Simulation summary

Task: estimate the ωB97M-V//ωB97X-D3(BJ) result for gaseous Ir(NH3) (name: ammineiridium).
Answer: Ir 6s share of the orbital emptied by vertical ionization 62 %, Ir 5d share of the orbital emptied by vertical ionization 34 % and root-mean-square radius of the orbital emptied by vertical ionization 1.7 Å